At the r2SCAN+rVV10//rev-vdW-DF2 level, δ-NbH2 (remark: not checked against measurements) shows a harmonic-phonon reaction free energy for formation from solid Nb and H2 gas (200 °C, 1 bar) of -0.037 eV/atom, a harmonic-phonon reaction free energy for formation from solid Nb and H2 gas (300 °C, 1 bar) of 0.012 eV/atom and a harmonic-phonon reaction free energy for formation from solid Nb and H2 gas (400 °C, 1 bar) of 0.061 eV/atom. According to r2SCAN meta-GGA, Ga at the Σ5 (210)[001] symmetric tilt grain boundary in fcc Al (substituting for Al 2.0 Å from the boundary plane, one solute atom per 0.89 nm²) (remark: this method missed its lab check) has an E_seg relative to a substitutional site in bulk Al (negative if bound) of -0.17 eV. At the binary-encounter-Bethe (BEB) theory on Hartree-Fock orbitals with an ωB97M-V threshold level, gaseous TaMe (name: methyltantalum) (remark: not checked against measurements; Hartree-Fock's electronic state may differ from DFT's) shows a total ionization cross section at an incident electron energy of 8 eV of 0.284 Å², a total ionization cross section at an incident electron energy of 10 eV of 1.21 Å², a total ionization cross section at an incident electron energy of 12 eV of 2.23 Å², a total ionization cross section at an incident electron energy of 15 eV of 3.66 Å², a total ionization cross section at an incident electron energy of 20 eV of 5.77 Å² and a total ionization cross section at an incident electron energy of 30 eV of 8.02 Å². According to PBEsol on r2SCAN geometries, H on O's site (2.0 Å into the monoclinic ZrO2(010) from the electrode's outer plane; nearest its centre are H at 0.0 Å, O at 1.0 Å and O at 1.4 Å) in a stack of monoclinic ZrO2(010) sandwiched between TiN(001) electrodes with an excess of 5.5 O atoms/nm² (remark: atoms' shifts narrowly missed their lab check; one small model of the interface; includes a wider rearrangement of the stack; atoms move off their sites) has an initial-state O 1s binding energy shift due to the defect, for a single atom 1.0 Å from the defect centre of 0.37 eV, an initial-state O 1s binding energy shift due to the defect, for a single atom 1.4 Å from the defect centre of -0.32 eV, an initial-state Ti 2p binding energy shift due to the defect, for a single atom 2.4 Å from the defect centre of -0.59 eV, an initial-state Zr 3d binding energy shift due to the defect, for a single atom 2.5 Å from the defect centre of 0.05 eV, an initial-state N 1s binding energy shift due to the defect, for a single atom 2.6 Å from the defect centre of 0.03 eV and an initial-state O 1s binding energy shift due to the defect, for a single atom 2.6 Å from the defect centre of 0.12 eV. According to HSE06 (partly with r2SCAN force constants) + T-matrix and Boltzmann transport, B on the As site (B_{As}) in zinc blende GaAs (F-43m, #216) (defects of charge -2 at 1 × 10²⁰ cm⁻³, no scattering by free electrons or holes) (remark: the same calculation in r2SCAN missed its lab check on dopants that give free carriers) has a mean rate of pure mass-difference scattering of phonons by defects at 0.5 THz of 0.0085 ns⁻¹, a mean rate of pure mass-difference scattering of phonons by defects at 1 THz of 0.14 ns⁻¹, a mean rate of pure mass-difference scattering of phonons by defects at 1.5 THz of 0.81 ns⁻¹, a mean rate of pure mass-difference scattering of phonons by defects at 2 THz of 4.0 ns⁻¹, a mean rate of pure mass-difference scattering of phonons by defects at 3 THz of 23 ns⁻¹ and a mean rate of pure mass-difference scattering of phonons by defects at 4 THz of 8.1 ns⁻¹. At the r2SCAN+rVV10 level, the etch step *AlF + *F → AlF2(g) (the Al is an adatom, and takes F from the terrace) on RuAl(110), terrace coverage 9.0 F/nm² (1.00 nm² surface cell) (remark: r2SCAN+rVV10's magnetism here may be an artefact) shows a change in activation energy on including zero-point energy, with the barrier taken from the path's initial configuration of -0.01 eV. At the ωB97M-V//ωB97X-D3(BJ) level, dissociative electron ionisation of an isolated HfO(OH) molecule giving neutral Hf(OH), O⁺ and 2 outgoing electrons (remark: not checked against measurements) shows an E_th (thermochemical, 0 K) of 20.95 eV. According to r2SCAN+rVV10//rev-vdW-DF2, the surface reaction CH2C(C)CH_ads → CHC(C)CH_ads + H_ads on single-crystal Mo(111) (remark: not checked against measurements) has a ΔE_rxn (species adsorbed separately) of -0.20 eV. According to HSE06-D3(BJ)//r2SCAN+rVV10, the reaction SiH3CH3(g) → SiH3* + CH3* (dissociative adsorption) at the two atoms of one dimer (bare Si and bare Si) on Si(001)-(2×1):H surface, apart from the reacting sites (2.36 nm² surface cell) (remark: not checked against measurements) has an E_ads of the unreacted molecule (negative = bound) of -0.61 eV and an energy of the product relative to the separated reactants of -2.49 eV. According to LC-ωPBE-D3(BJ)/SMD//B3LYP-D4, aqueous Si-N scission with OH⁻ as the etching species (Si(CH3)(OH)2-NHSiH3 cluster for SiCN) (3 additional explicit water molecules, 1 M etchant, associative mechanism) (remark: this method missed its lab check) has a relative Gibbs energy of the pre-reactive complex (25 °C, separated reactants as zero) of 14.2 kJ mol⁻¹, a ΔG_TS1 relative to the sum of the isolated reactants (Si–O bond making, T = 25 °C) of 59.2 kJ mol⁻¹, a Gibbs free energy of the intermediate (adduct) relative to the separated reactants at 25 °C of 44.3 kJ mol⁻¹, a ΔG(separated reactants → TS2) for Si–N bond cleavage with transfer of hydrogen at 25 °C of 71.9 kJ mol⁻¹ and a relative free energy of the product complex (PC) at 25 °C, with the sum of the isolated reactants set to zero of -29.6 kJ mol⁻¹. At the r2SCAN meta-GGA level, an O atom (bonded to 1 In and 3 Zn; 3.64 Å from the defect) at an O vacancy holding one H (charge +1; as H on metal; the missing O was bonded to 3 In; nearest metals In at 2.1 Å, In at 2.2 Å, In at 2.9 Å, In at 3.5 Å and Zn at 3.6 Å) in amorphous indium-zinc oxide (1:5 In:Zn) (remark: not checked against measurements; a learned potential made the glass; without the cell's charged background, about 0.2 eV higher per unit of positive charge; with the core hole its sign may differ) shows an initial-state O 1s core-level binding energy shift relative to the O average in the defect-free film of 0.24 eV and an initial-state O 1s core-level binding energy shift relative to the same atom in the defect-free structure of -0.07 eV. According to r2SCAN+rVV10, the La2O3 (0001) facet (hexagonal phase, hydroxylated with OH, rearranged) with Cl in place of OH at an areal density of 10.0 nm⁻² (1.20 nm² surface cell) (remark: a rebuilt layer, which a real surface needn't reach) has a mean net Bader charge on added Cl coordinated to 3 La and lying more than 0.6 Å below at least one of them of -0.79 e and a d_avg(Cl–La) for introduced Cl bound to 3 La (the highest of them more than 0.6 Å above that Cl) of 3.072 Å. According to PBEsol on rescaled r2SCAN geometries, a freestanding 0.64 nm thick membrane with (0001) surface orientation, made of Ru (P63/mmc, #194) (3-atomic-layer slab, ordered N adsorption on the top side at a coverage of 7.9 × 10¹⁴ atoms/cm²) (remark: this method missed its lab check on elements' work functions) has an average work function of the top and bottom surfaces of 5.53 eV. At the transition-state theory on r2SCAN-D4//PBE0-D3(BJ) level, the gas-phase reaction ZnH(NiPr2) → ZnH2 + iPrN=CMe2 (remark: not checked against measurements) shows a log10 of the HPL rate constant k∞ in s⁻¹ at 200 °C of -3.1, a log10 of the HPL rate constant k∞ in s⁻¹ at 300 °C of -0.2 and a log10 of the HPL rate constant k∞ in s⁻¹ at 400 °C of 1.9. According to CCSD(T)//ωB97X-D3(BJ), the gas-phase dissociative electron attachment e⁻ + InMe2I → InMe2⁻ + I (remark: not checked against measurements) has an E_th (thermochemical, 0 K) of 1.83 eV. At the transition-state theory on r2SCAN+rVV10 level, the reaction O-[C5H13O2Si]* + Ru(EtCp)(dmpd) → O-Ru(EtCp)* + [C5H13O2Si]dmpd (Ru(EtCp)(dmpd) = (2,4-dimethylpentadienyl)(ethylcyclopentadienyl)ruthenium) at a full inhibitor layer of trimethoxy(propyl)silane (bound by Si(nPr)(OMe)3 + H* → SiC5H13O2* + CH4O; 2.8 per nm²) on amorphous SiO2 with 4.1 OH per nm² (1.45 nm² cell, gas at 10 Pa) (remark: not checked against measurements; a structure isn't fully relaxed; from a constrained structure, not a true saddle; one patch of a glass that a learned potential made; the final products' energy is unknown; the slab has a lower form; with estimated vibrations) shows a log10 of the site-normalized net reaction rate in s⁻¹ at 150 °C, with competing channels neglected of -60.0, a log10 of the site-normalized net reaction rate in s⁻¹ at 250 °C, with competing channels neglected of -48.9 and a log10 of the site-normalized net reaction rate in s⁻¹ at 350 °C, with competing channels neglected of -41.3. According to HSE06 on r2SCAN geometries, an O atom (bonded to 2 In and 1 Ga; 1.78 Å from the defect) at interstitial H (charge +1; as a hydroxyl; nearest metals In at 2.6 Å, In at 2.6 Å, In at 2.9 Å, Ga at 3.1 Å and In at 3.1 Å) in amorphous InGaZnO4 of low density (5.24 g/cm³) (remark: such values missed their lab check; a learned potential made the glass) has a NQCC C_Q for ¹⁷O of 3.74 MHz. According to scalar-relativistic MP2, an isolated system of one neutral nickel atom and one neutral thallium atom (b = 0 trajectory on the lowest electronic state found, as a function of relative translational energy) (remark: not checked against measurements) has a distance of closest approach r_0 at E = 300 eV of 0.896 Å. At the rev-vdW-DF2 level, the band of the skeletal bend at Hf bonded to seven O (mixed with the symmetric Hf-O stretch of OH bonded to two Hf; skeletal bend at Hf bonded to two Cl and four O; 2 modes per cell) at the reacting site after the step O-HfCl3* + H2O → O-HfCl2(OH)* + HCl (earlier: HfCl4 binds at O-H and loses Cl as HCl) on hydroxylated monoclinic HfO2(-111), with 2.3 terminal OH and 2.3 bridging OH per nm² (1.3 nm² cell) (remark: such values missed their lab check in r2SCAN+rVV10; the product may have lower forms; less sure, as it couples to atoms that were held) shows an intensity-weighted harmonic frequency ΣI_iω_i/ΣI_i of 497 cm^-1. According to rev-vdW-DF2//r2SCAN+rVV10, 3-hexyne adsorbed on β-Si3N4(0001) with 6.0 NH2 and 6.0 NH per nm² (adsorbed as the whole molecule, 0.67 per square nanometre) (remark: not checked against measurements) has an E_ads (negative for stable adsorption) of -0.46 eV. At the transition-state theory on optB88-vdW//r2SCAN+rVV10 level, the reaction Ru(tmm)(CO)3 → Ru(tmm)(CO)2* + CO* (Ru(tmm)(CO)3 = tricarbonyl(trimethylenemethane)ruthenium) at a full inhibitor layer of acetylacetone (enol) (bound by Hacac → C5H7O2* + ½ H2; 3.4 per nm²) on bare TiN(100) (1.78 nm² cell, gas at 10 Pa) (remark: not checked against measurements; from a constrained structure, not a true saddle; its electronic state is in doubt; the final products' energy is unknown; with estimated vibrations) shows a log10 of the site-normalized net reaction rate in s⁻¹ at 150 °C, with competing channels neglected of -35.8, a log10 of the site-normalized net reaction rate in s⁻¹ at 250 °C, with competing channels neglected of -29.4 and a log10 of the site-normalized net reaction rate in s⁻¹ at 350 °C, with competing channels neglected of -25.0. At the transition-state theory on RPBE//r2SCAN+rVV10 level, the reaction CH3* + H* → CH2* + H2(g) (elimination from an adsorbed fragment; the group's H leaves with the other site's H, and its C atom bonds to that site) at two neighbouring atoms of a step's edge (Si-CH3 and Si-H) on otherwise H-covered 4H-SiC(000-1) with bilayer steps (2.62 nm² cell) (remark: not checked against measurements) shows a common logarithm of the reaction rate constant over the barrier (s⁻¹) at T = 1100 °C of 0.5, a common logarithm of the reaction rate constant over the barrier (s⁻¹) at T = 1350 °C of 2.6 and a common logarithm of the reaction rate constant over the barrier (s⁻¹) at T = 1600 °C of 4.1. According to RPBE, boundary self-diffusion in fcc Rh along the Σ5 (310)[001] STGB (remark: the same calculation in r2SCAN missed its lab check) has an energy barrier for rhodium-vacancy migration parallel to [001] of 0.76 eV, an energy barrier for rhodium-vacancy migration parallel to [1-30] of 0.77 eV, an activation energy for Rh self-interstitial migration along [001] of 0.23 eV and an activation energy for Rh self-interstitial migration along [1-30] of 0.21 eV. At the r2SCAN-D4//ωB97X-D3(BJ) level, the post-reaction complex of the ligand exchange NbBr5 + Al(C2H5)3 → Nb(C2H5)Br4 + Al(C2H5)2Br in the gas phase (calculated as a singlet) (remark: not checked against measurements) shows a relative enthalpy ΔH at 298 K (isolated reactants taken as zero) of -117.6 kJ mol⁻¹. At the PBEsol ΔSCF on r2SCAN+rVV10 geometries level, a surface Co atom (bonded to H and 9 Co, and to C of the adsorbate; 0.1 Å above the adsorbate-free surface's top heavy atom) beside reacted Pt(MeCp)Me3 (split into C7H10Pt (on Co) and 2 × CH3 (on Co)) on adsorbate-free Co (0001) facet (1.19 nm⁻² coverage) (remark: its lab check passed, but had no case like this; other products may be lower; about the mean of a spin-split line) shows a XPS chemical shift of Co 2p3/2 from the substrate component of -0.11 eV. At the r2SCAN + T-matrix and Boltzmann transport level, Cd on Mg's site in MgO (Fm-3m) (neutral, 1e20 defects/cm³) (remark: this method missed its lab check) shows a loss of lattice thermal conductivity (LTC) at 300 K of 24 % and a defect-induced thermal resistivity at 300 K of 5.9 m K/kW. According to transition-state theory on ωB97M-V//PBE0-D3(BJ), the gas-phase reaction Ti(NEt2)4 + H2O → Ti(NEt2)3(OH) + HNEt2 (remark: not checked against measurements; the barrier from the reactants' complex may be much higher) has a log10(k′/s⁻¹), with k′ the pseudo-first-order rate constant at 100 Pa co-reactant and 200 °C of 0.0, a log10(k′/s⁻¹), with k′ the pseudo-first-order rate constant at 100 Pa co-reactant and 300 °C of 0.2 and a log10(k′/s⁻¹), with k′ the pseudo-first-order rate constant at 100 Pa co-reactant and 400 °C of 0.4. According to r2SCAN + Boltzmann transport with a constant relaxation time, filled skutterudite LaOs4P12 (r2SCAN lattice parameters and atomic positions) (remark: this method missed its lab check on Hall coefficients for a constant mean free path) has a 295 K ordinary Hall coeff. (low field, − for electrons, + for holes) of 14.9 ×10⁻¹⁰ m³/C. At the DFT (PBEsol) level, monoclinic ZrO2 (P21/c) alloyed with La and Ta at 6.25% and 6.25% of the metal sites, respectively (epitaxially strained to the (001) plane of the polar phase at -2% biaxial strain, in its own lowest-energy orientation, single Zr28La2Ta2O64 SQS) (remark: not checked against measurements) shows a shortest lattice parameter of the pseudocubic cell of 4.984 Å, a length of the middle pseudocubic axis of 5.171 Å and a largest pseudocubic lattice parameter of 5.425 Å. According to LAK on r2SCAN geometries, P63mc 4H-SiC with 6.25% In occupancy of the Si sublattice (3.0×10²¹ cm⁻³) (neutral dopant in a periodic supercell, hexagonal site with 4 C neighbors, undoped r2SCAN lattice parameters, 3m site symmetry, without SOC) (remark: not checked against measurements; another form is close in energy, and other methods may prefer it; its carriers are neither clearly free nor bound; the valence band edge is ill-defined) has a doping-induced shift of the lowest level of the split valence band edge (majority spin) of -0.303 eV, a spectral weight, lowest split VBM level (majority spin) of 50 %, a ΔE_VBM (doped − undoped, 2nd-lowest sublevel, maj. spin) of 0.442 eV and a spectral weight of the second-lowest-energy component of the split valence band maximum in the majority-spin channel of 42 %. According to r2SCAN meta-GGA, antipolar orthorhombic (Pbca) HfO2 with V on 12.5% of the cation sites and N on 6.25% of the anion sites (stress-free, one quasi-random Hf28V4O60N4 cell) (remark: not checked against measurements) has a shortest lattice parameter of the pseudocubic cell of 4.967 Å, a length of the middle pseudocubic axis of 5.042 Å and a largest pseudocubic lattice parameter of 5.193 Å. According to r2SCAN+rVV10, antipolar orthorhombic (Pbca) Hf0.5Zr0.5O2 with Ce on 6.25% of the cation sites (stress-free, one quasi-random Hf15Zr15Ce2O64 cell) (remark: not checked against measurements) has a theoretical bandgap (counting any defect levels) of 2.53 eV.